According to DFT (LDA), Al7N2P5 in R3m (remark: doubtful: it includes the strain energy of another functional's geometry) has a formation energy of -0.69 eV/atom.